First-principles data

* AgPdF6 (space group P-1): DFT (r2SCAN) bulk modulus B 37 GPa
* SrScH5 (strontium scandium hydride) (space group C2/c): r2SCAN shifted to the HSE06 gap long-wavelength index of refraction 2.04, optical dielectric constant 4.15, n at 589 nm 2.12, birefringence in the long-wavelength limit 0.057, birefringence value (Δn) at λ = 589 nm 0.069, V_d 17
* Ni2Mn3Nb(PO4)6 (space group P1): r2SCAN+U average Bader charge of Ni 1.46 e, average Bader charge of Mn 1.98 e, average Bader charge of Nb 2.98 e, average Bader charge of P 3.90 e, average Bader charge of O -1.47 e
* ZrGaGe (zirconium gallium germanide) (space group Cmcm): DFT (r2SCAN) DOS at the Fermi level 0.40 per eV per atom
* intermetallic SrCo2Al9 (space group I41/amd): DFT (r2SCAN) ħω_p (intraband, unscreened) 2.28 eV, smallest eigenvalue of the unscreened plasma frequency tensor 1.68 eV, lowest plasmon energy 15.69 eV, solar-weighted absorptance of an optically thick sample 40 %, visible light transmittance of a 10 nm film 17 %, width of the photon-energy range with hyperbolic dispersion 0.00 eV
* RbLiHg2Cl6 (space group R-3): r2SCAN+rVV10 heat of formation -1.4 eV atom⁻¹
* La6BiSe5 (lanthanum bismuth selenide) (space group C2/m): r2SCAN+rVV10 density of states at the Fermi energy including spin-orbit interaction 0.52 per eV per atom
* YAl3N4 (space group Cm): DFT (r2SCAN) conduction-band effective mass at 2° from the normal to the (001) plane 0.27 m_e, electron effective mass along the b axis 0.28 m_e, m_e* at 2° from a 0.35 m_e